formula; space group; system; theory; remark; result
Ni₇AgIn₄; Imm2; at p = 10 GPa; DFT-PBEsol; -; atomic volume 13 A^3/atom
Pb₄Hf₃O₁₀; I4/mmm; -; DFT-PBEsol; -; CBM effective mass 0.38 m_0
Ga₈P₄As₃Sb; P3m1; -; DFT-r2SCAN; -; atomic volume 22 A^3/atom
C₁₂H₁₀Cl₂ZnN₂O₄; P1̄; uniaxially strained by -3% along [100]; r²SCAN+D3(BJ); doubtful: the cell isn't fully relaxed; "hole eff. mass (directional harmonic avg.) 1.290 m_0; E_strained − E_unstrained 1.067 meV atom⁻¹; uniaxial stress (tension positive) -1.111 GPa"
MnNiZn₆; I4/mmm; at p = 3 GPa; DFT (LDA); -; "density of states within about 0.4 eV of the Fermi energy 0.405 states/eV per atom; largest atomic spin magnetic moment 2.275 μ_B"
Nb2CoAl3; R-3m; -; N12; -; softest optical mode frequency at q = 0 (negative if unstable) 156.2 cm⁻¹
NaCaIrH₆; I4̄m2; -; DFT (LDA); -; atomic volume 10 A^3/atom
Y₃NiZn₂Al₃; P6̄2m; uniaxially strained by +2% along [0001]; DFT-r2SCAN; doubtful; E_strained − E_unstrained 0.922 meV atom⁻¹
W₂Nb₃Ni; Pmmm; -; DFT-HSE06; -; ΔH_f 0.4 eV/atom
Ga₂AlF₆; C2/m; -; DFT-PBEsol; -; "crystal density 4.120 g/cm3; average nearest-neighbour interatomic distance 1.840 Å; a 7.424 Å; length of lattice vector b 7.010 Å; cell length c 4.694 Å; cell angle beta (conventional cell) 112.3 °"
HfTa₄C₄P; I4/mmm; -; MACE-MPA-0 (machine-learned potential); -; atomic volume 12 A^3/atom
ZrSnO₄; P4̄2₁m; -; DFT-HSE06; -; calculated E_g 4.5 eV